{"compound": "Ruddlesden-Popper barium orthostannate", "space_group": "I4/mmm", "system": "(001) surface plane, O-terminated, with Ba beneath, from the bulk band edges", "method": "HSE06", "E_vac − E_VBM [eV]": 4.73}
{"compound": "SrHfGe2O7", "space_group": "C2", "system": "(100) surface plane, GeO-terminated, with O beneath, from the bulk band edges", "method": "HSE06", "E_vac − E_VBM [eV]": 8.94}
{"compound": "kononovite (NaMg(SO4)F)", "system": "(130) surface plane, terminated by 2 O, with OF beneath, from the bulk band edges", "method": "r²SCAN", "E_vac − E_VBM [eV]": 7.79}
{"compound": "MgCd7Te8", "space_group": "F-43m", "system": "(100) surface, ending in half a plane of Cd over 4 Te, from the bulk band edges", "method": "HSE06", "E_vac − E_VBM [eV]": 5.62}
{"compound": "K2Nd(NO3)5·2H2O", "space_group": "Fdd2", "system": "(010) surface plane, terminated by H (out of KOH), with H, O, KO (out of KOH), N, 2 O, O, O, O, O, N, NdNO, N, O, O, O, O, 2 O, N, KOH, H, O, O, H, KOH and N beneath, from the bulk band edges", "method": "r²SCAN", "remark": "4f levels left out", "E_vac − E_VBM [eV]": 6.15}
{"compound": "brookite (titanium dioxide)", "system": "(021) surface plane, terminated by 2 O, with Ti2O beneath, from the bulk band edges", "method": "HSE06", "E_vac − E_VBM [eV]": 8.39, "expt.": "TiO2 (phase not stated): ionisation energy 7.3 eV"}
{"compound": "CuIrF6", "space_group": "P-1", "system": "(111) surface plane, terminated by half a layer of F, with 2 F and CuIr beneath, from the bulk band edges", "method": "r²SCAN", "E_vac − E_VBM [eV]": 7.42}
{"compound": "Ba3Al2P4", "space_group": "Pnma", "system": "(011) surface plane, Ba-terminated, with P beneath, from the bulk band edges", "method": "HSE06", "E_vac − E_VBM [eV]": 3.15}
{"compound": "CaAl2Si2-type BaMg2As2", "system": "(0001) surface plane, terminated by half a layer of Ba, with As beneath, from the bulk band edges", "method": "HSE06", "remark": "The ionisation energy lies outside the usual range, so it may be wrong", "E_vac − E_VBM [eV]": 1.71}
{"compound": "SrTiSi2O7", "space_group": "Cmcm", "system": "(010) surface plane, Sr-terminated, with 4 O beneath, from the bulk band edges", "method": "HSE06", "E_vac − E_VBM [eV]": 6.83}
{"compound": "Ba2YFe3O8", "space_group": "P4/mmm", "system": "(103) surface, ending in half a plane of O over O and O, from the bulk band edges", "method": "HSE06", "E_vac − E_VBM [eV]": 5.33}
{"compound": "UP2S7", "space_group": "Fddd", "system": "(113) surface plane, terminated by half a layer of S, with S, half a layer of S and PS beneath, from the bulk band edges", "method": "HSE06", "E_vac − E_VBM [eV]": 7.30}
{"compound": "lanthanum scandium borate", "space_group": "C2/c", "system": "(11-1) surface plane, terminated by 3 O, with ScO beneath, from the bulk band edges", "method": "HSE06", "E_vac − E_VBM [eV]": 7.76}
{"compound": "ordered Mg0.5Zn0.5Se", "space_group": "R3m", "system": "(01-18) surface plane, MgZnSe2-terminated, with MgZnSe2 beneath, from the bulk band edges", "method": "r2SCAN+rVV10", "E_vac − E_VBM [eV]": 6.24}
{"compound": "rhombohedral K2LiAlF6", "system": "(11-20) surface plane, terminated by 2 F, with K2LiAlF2 beneath, from the bulk band edges", "method": "r²SCAN", "E_vac − E_VBM [eV]": 8.94}
{"compound": "manganese phosphorus trisulfide", "space_group": "C2/m", "system": "(11-2) surface plane, terminated by S (out of PS), with S, Mn, P (out of PS) and S beneath, from the bulk band edges", "method": "HSE06", "E_vac − E_VBM [eV]": 6.45}
{"compound": "Cu3V2O9(O2)", "space_group": "C2/m", "system": "(100) surface plane, O-terminated, with 2 O and O beneath, from the bulk band edges", "method": "r²SCAN", "E_vac − E_VBM [eV]": 7.62}
{"compound": "SrIn2O4", "space_group": "Pnma", "system": "(001) surface, ending in O over O and Sr, from the bulk band edges", "method": "r²SCAN", "E_vac − E_VBM [eV]": 6.02}
{"compound": "Y5Ru2O12", "space_group": "C2/m", "system": "(11-2) surface plane, O-terminated, with RuO4 beneath, from the bulk band edges", "method": "r²SCAN", "E_vac − E_VBM [eV]": 5.66}
{"compound": "rubidium cadmium bromide", "space_group": "Pnma", "system": "(100) surface plane, Br-terminated, with Rb beneath, from the bulk band edges", "method": "r2SCAN+rVV10", "E_vac − E_VBM [eV]": 6.92}
{"compound": "Ca4BiNTe", "space_group": "Cmcm", "system": "(010) surface plane, terminated by 2 Ca, with BiTe beneath, from the bulk band edges", "method": "r2SCAN+rVV10", "E_vac − E_VBM [eV]": 3.73}
{"compound": "Ca4ZrN4", "space_group": "P-1", "system": "(01-1) surface plane, Ca-terminated, with N and Ca beneath, from the bulk band edges", "method": "HSE06", "E_vac − E_VBM [eV]": 2.84}
{"compound": "Ba2TiS4", "space_group": "Pnma", "system": "(100) surface plane, terminated by S (out of BaS), with Ba (out of BaS), Ba, 2 S, S, Ti, Ti, S, 2 S, Ba, BaS, BaS and Ba beneath, from the bulk band edges", "method": "r2SCAN+rVV10", "E_vac − E_VBM [eV]": 4.93}
{"compound": "Ba2VN3", "space_group": "Cmce", "system": "(021) surface plane, Ba-terminated, with N, Ba, N, V, N and BaN2 beneath, from the bulk band edges", "method": "r²SCAN", "E_vac − E_VBM [eV]": 2.22}
{"compound": "PbFCl-type NdSeF", "system": "(001) surface plane, Se-terminated, with Nd beneath, from the bulk band edges", "method": "HSE06", "remark": "4f levels left out", "E_vac − E_VBM [eV]": 6.63}
{"compound": "scandium(III) telluride", "space_group": "Immm", "system": "(011) surface plane, Te-terminated, with Sc, Te and Sc beneath, from the bulk band edges", "method": "HSE06", "E_vac − E_VBM [eV]": 5.18}
{"compound": "Y3In5S12", "space_group": "P21/m", "system": "(001) surface plane, S-terminated, with InS beneath, from the bulk band edges", "method": "r²SCAN", "E_vac − E_VBM [eV]": 6.73}
{"compound": "cinnabar-type mercury selenide", "space_group": "P3221", "system": "(10-12) surface plane, Se-terminated, with Hg beneath, from the bulk band edges", "method": "HSE06", "E_vac − E_VBM [eV]": 5.94, "expt.": "HgSe (F-43m): ionisation energy 5.8 eV (photoelectric threshold)"}
{"compound": "FeSi-type RuGe", "system": "(111) surface plane, terminated by 3 Ru, with 3 Ge beneath, from the bulk band edges", "method": "HSE06", "E_vac − E_VBM [eV]": 4.62}
{"compound": "La2HfVN5", "space_group": "Cmc21", "system": "(010) surface plane, N-terminated, with N beneath, from the bulk band edges", "method": "r²SCAN", "E_vac − E_VBM [eV]": 5.50}
{"compound": "SrMg5P4", "space_group": "P-3m1", "system": "(0001) surface plane, terminated by half a layer of Mg, with P beneath, from the bulk band edges", "method": "HSE06", "E_vac − E_VBM [eV]": 4.17}
{"compound": "spinel Dy2CdS4", "system": "(111) surface plane, terminated by half a layer of Dy, with Cd beneath, from the bulk band edges", "method": "r2SCAN+rVV10", "remark": "4f levels left out", "E_vac − E_VBM [eV]": 4.98}